{"compound": "SnAgAuInBi", "space_group": "P3m1, No. 156", "method": "r²SCAN", "remark": "doubtful: the cell and its end members may not have kept one structure", "enthalpy of mixing ΔH_mix from the P3m1 end members SnAu₂InBi and SnAg₂InBi [meV/atom]": 73.04}